Computed values

## rhombohedral Au2Ba2Te (space group No. 166)
r2SCAN with spin-orbit coupling results
band gap calculated with r2SCAN including spin-orbit coupling: 0.00 eV
non-trivial energy gap calculated with r2SCAN: 0.00 eV

## cubic PbLi2Ge (space group No. 225)
r2SCAN with spin-orbit coupling results
band gap calculated with r2SCAN including spin-orbit coupling: 0.00 eV
non-trivial energy gap calculated with r2SCAN: 0.00 eV

## trigonal Hg2MgSe3 (space group No. 156)
r2SCAN with spin-orbit coupling results
band gap calculated with r2SCAN including spin-orbit coupling: 0.05 eV

## BiPoI (space group P-3m1)
r2SCAN with spin-orbit coupling results
band gap calculated with r2SCAN including spin-orbit coupling: 0.00 eV

## rhombohedral thallium monotelluride (TlTe) (space group No. 166)
r2SCAN with spin-orbit coupling results
band gap calculated with r2SCAN including spin-orbit coupling: 0.00 eV
non-trivial energy gap calculated with r2SCAN: 0.00 eV

## tetragonal SnAu2MgS4 (space group No. 121)
r2SCAN with spin-orbit coupling results
band gap calculated with r2SCAN including spin-orbit coupling: 0.00 eV
non-trivial energy gap calculated with r2SCAN: 0.00 eV

## rhombohedral HgRb4P2 (space group No. 166)
r2SCAN with spin-orbit coupling results
band gap calculated with r2SCAN including spin-orbit coupling: 1.12 eV
non-trivial energy gap calculated with r2SCAN: 0.00 eV

## orthorhombic Bi2Na5H (space group No. 38)
r2SCAN with spin-orbit coupling results
band gap calculated with r2SCAN including spin-orbit coupling: 0.08 eV
non-trivial energy gap calculated with r2SCAN: 0.00 eV

## tetragonal RaPoO3 (space group No. 140)
r2SCAN with spin-orbit coupling results
band gap calculated with r2SCAN including spin-orbit coupling: 0.80 eV

## inverse perovskite PbBa3O (space group No. 221)
r2SCAN with spin-orbit coupling results
band gap calculated with r2SCAN including spin-orbit coupling: 0.00 eV

## tetragonal BiLa2N (space group No. 129)
r2SCAN with spin-orbit coupling results
band gap calculated with r2SCAN including spin-orbit coupling: 0.00 eV
non-trivial energy gap calculated with r2SCAN: 0.00 eV

## TaCBr (space group Pmmn)
r2SCAN with spin-orbit coupling results
band gap calculated with r2SCAN including spin-orbit coupling: 0.10 eV

## cubic Tl3PdI (space group No. 221)
r2SCAN with spin-orbit coupling results
band gap calculated with r2SCAN including spin-orbit coupling: 0.00 eV
non-trivial energy gap calculated with r2SCAN: 0.00 eV

## hexagonal BiAgSr (space group No. 194)
r2SCAN with spin-orbit coupling results
band gap calculated with r2SCAN including spin-orbit coupling: 0.00 eV
non-trivial energy gap calculated with r2SCAN: 0.00 eV

## cubic SnHgSr2 (space group No. 225)
r2SCAN with spin-orbit coupling results
band gap calculated with r2SCAN including spin-orbit coupling: 0.00 eV
non-trivial energy gap calculated with r2SCAN: 0.00 eV

## tetradymite-type Bi2Te2Se
r2SCAN with spin-orbit coupling results
band gap calculated with r2SCAN including spin-orbit coupling: 0.24 eV